When substitutional titanium on the silicon site next to substitutional sulfur on the carbon site in 4H-silicon carbide (most stable geometry for each charge state) is calculated with r2SCAN (remark: not checked against measurements), the relaxation volume (charge state +1, electron reservoir at the VBM) is 14.7 Å³, the trace of the relaxation volume tensor for q = +1, E_F at the CBM is 15.1 Å³, the strain derivative of the defect formation energy, dE_f/dε, for biaxial tension in the (001) plane, q = +1, E_F at the VBM is -539 meV/%, the dE_f/dε for uniaxial stress ∥ [100] (ε > 0 in tension, q = +1, E_F = E_VBM, min. over orientations) is -218 meV/% and the formation energy change per unit tensile strain under [100] uniaxial stress, highest value over orientations, q = +1, E_F at the valence band maximum is -210 meV/%.

When an interstitial nitrogen atom in V₂AlC (vanadium aluminum carbide) [P6₃/mmc, no. 194] (lowest-energy site, N coordinated by 3 Al and 2 V) is calculated with r2SCAN (remark: rough, from a coarse k-mesh), the relaxation volume ΔV_rel is 4.0 Å³.

When an interstitial hydrogen atom next to substitutional yttrium on the zirconium site in HfZrO₄ (HZO) [Pc, no. 7] (chemically ordered alloy, most stable configuration at every charge state) is calculated with DD-r2SCAN (remark: not checked against measurements), the relaxation volume (charge state -2, electron reservoir at the VBM) is 9.3 Å³, the trace of the relaxation volume tensor for q = -2, E_F at the CBM is 4.9 Å³, the strain derivative of the defect formation energy, dE_f/dε, for biaxial tension in the (001) plane, q = -2, E_F at the VBM is -78 meV/% and the first derivative of the defect formation energy with respect to tensile strain, [100] uniaxial stress, q = -2, Fermi level pinned at the top of the valence band is 30 meV/%.

We ran r2SCAN on substitutional zinc on the aluminum site next to substitutional yttrium on the aluminum site in sapphire (aluminium oxide) (most stable geometry for each charge state) (remark: not checked against measurements) and found that its relaxation volume (charge state -1, electron reservoir at the VBM) is 19.3 Å³, its trace of the relaxation volume tensor for q = -1, E_F at the CBM is 11.4 Å³, its strain derivative of the defect formation energy, dE_f/dε, for biaxial tension in the (001) plane, q = -1, E_F at the VBM is -643 meV/%, its dE_f/dε for uniaxial stress ∥ [100] (ε > 0 in tension, q = -1, E_F = E_VBM, min. over orientations) is -247 meV/% and its formation energy change per unit tensile strain under [100] uniaxial stress, highest value over orientations, q = -1, E_F at the valence band maximum is -205 meV/%.

When Pt on Sn's site in rutile SnO2 [P42/mnm] (in its lowest form at each charge) is calculated with HSE06 (remark: not checked against measurements), the V_rel (q = 0) is -3.9 Å³, the rate of change of formation energy with (001) in-plane biaxial tensile strain at charge 0 is 73 meV/% and the formation energy change per unit tensile strain under [100] uniaxial stress, defect charge 0 is 15 meV/%.

We ran DD-r2SCAN on substitutional zirconium on the yttrium site next to substitutional aluminum on the yttrium site in cubic yttrium(III) oxide (most stable geometry for each charge state) (remark: not checked against measurements) and found that its relaxation volume (charge state +1, electron reservoir at the VBM) is -15.9 Å³, its trace of the relaxation volume tensor for q = +1, E_F at the CBM is -11.2 Å³, its minimum dE_f/dε over defect orientations for biaxial tensile strain in the (001) plane, q = +1, E_F at the VBM is 137 meV/%, its upper bound over defect orientations of the formation energy change per unit tensile biaxial strain in the (001) plane, charge +1, Fermi level at VBM is 173 meV/%, its dE_f/dε for uniaxial stress ∥ [110] (ε > 0 in tension, q = +1, E_F = E_VBM, min. over orientations) is -19 meV/% and its formation energy change per unit tensile strain under [110] uniaxial stress, highest value over orientations, q = +1, E_F at the valence band maximum is 129 meV/%.

When an interstitial gold atom in sinoite (disilicon dinitride oxide) (minimum-energy geometry along the jump path) is calculated with PBEsol (remark: a rival form or path lies close; not checked against measurements), the relaxation volume (charge state -1, electron reservoir at the VBM) is 14.7 Å³ and the trace of the relaxation volume tensor for q = -1, E_F at the CBM is 4.3 Å³.

We ran HSE06 on substitutional tantalum on the hafnium site next to substitutional carbon on the oxygen site in ferroelectric orthorhombic hafnium dioxide (most stable geometry for each charge state) (remark: not checked against measurements) and found that its relaxation volume (charge state +3, electron reservoir at the VBM) is 4.5 Å³, its trace of the relaxation volume tensor for q = +3, E_F at the CBM is 8.7 Å³, its strain derivative of the defect formation energy, dE_f/dε, for biaxial tension in the (001) plane, q = +3, E_F at the VBM is -97 meV/% and its first derivative of the defect formation energy with respect to tensile strain, [100] uniaxial stress, q = +3, Fermi level pinned at the top of the valence band is -52 meV/%.

We ran HSE06 on substitutional hafnium on the silicon site next to substitutional boron on the silicon site in alpha-quartz silicon dioxide [P3₂21, no. 154] (most stable geometry for each charge state) (remark: not checked against measurements) and found that its relaxation volume (charge state -1, electron reservoir at the VBM) is 8.8 Å³, its trace of the relaxation volume tensor for q = -1, E_F at the CBM is -8.1 Å³, its strain derivative of the defect formation energy, dE_f/dε, for biaxial tension in the (001) plane, q = -1, E_F at the VBM is -43 meV/%, its dE_f/dε for uniaxial stress ∥ [100] (ε > 0 in tension, q = -1, E_F = E_VBM, min. over orientations) is -61 meV/% and its formation energy change per unit tensile strain under [100] uniaxial stress, highest value over orientations, q = -1, E_F at the valence band maximum is 37 meV/%.

When substitutional zinc on the gallium site next to substitutional sulfur on the oxygen site in beta-gallia (most stable geometry for each charge state) is calculated with HSE06 (remark: not checked against measurements), the relaxation volume (charge state -1, electron reservoir at the VBM) is 13.2 Å³, the trace of the relaxation volume tensor for q = -1, E_F at the CBM is 5.8 Å³, the strain derivative of the defect formation energy, dE_f/dε, for biaxial tension in the (001) plane, q = -1, E_F at the VBM is -166 meV/% and the first derivative of the defect formation energy with respect to tensile strain, [100] uniaxial stress, q = -1, Fermi level pinned at the top of the valence band is -15 meV/%.

We ran DD-r2SCAN on Zn on Cd's site in zinc-blende CdTe [F-43m] (in its lowest form at each charge) (remark: not checked against measurements) and found that its V_rel (q = 0) is -14.3 Å³, its rate of change of formation energy with (001) in-plane biaxial tensile strain at charge 0 is 25 meV/% and its formation energy change per unit tensile strain under [110] uniaxial stress, defect charge 0 is 12 meV/%.

When substitutional silicon on the lanthanum site next to substitutional silicon on the lanthanum site in hexagonal lanthanum(III) oxide [P-3m1, no. 164] (most stable geometry for each charge state) is calculated with HSE06 (remark: not checked against measurements), the V_rel (q = 0) is -5.0 Å³, the rate of change of formation energy with (001) in-plane biaxial tensile strain at charge 0 is 283 meV/%, the strain sensitivity of the defect formation energy under [100] uniaxial tensile stress, signed minimum over orientations (q = 0) is -1 meV/% and the maximum ∂E_form/∂ε over orientations, uniaxial tension along [100] with lateral relaxation, charge state 0 is 84 meV/%.

We ran PBEsol on substitutional nickel on the zirconium site in rock-salt zirconium mononitride (remark: not checked against measurements) and found that its relaxation volume ΔV_rel is -0.8 Å³, its slope of the defect formation energy versus biaxial strain in the (001) plane (tensile positive) is 22 meV/% and its strain coefficient of the formation energy for uniaxial stress along [100], tension positive is 9 meV/%.

We ran r2SCAN on an interstitial vanadium atom in rutile germanium oxide [P4₂/mnm, no. 136] (minimum-energy geometry along the jump path) (remark: not checked against measurements) and found that its relaxation volume (charge state +2, electron reservoir at the VBM) is 18.9 Å³ and its trace of the relaxation volume tensor for q = +2, E_F at the CBM is 35.3 Å³.

We ran r2SCAN on C migration by the interstitial mechanism in MoP [P-6m2] (at the highest saddle for diffusion within the (001) plane, C next to 2 P and 2 Mo) (remark: rough, from a coarse k-mesh) and found that its relaxation volume ΔV_rel is 10.9 Å³.

When substitutional titanium on the hafnium site next to a silicon-on-hafnium antisite in HfSiO₄ (hafnium orthosilicate) [I4₁/amd, no. 141] (most stable geometry for each charge state) is calculated with HSE06 (remark: not checked against measurements), the relaxation volume (charge state -1, electron reservoir at the VBM) is -9.2 Å³ and the trace of the relaxation volume tensor for q = -1, E_F at the CBM is -13.1 Å³.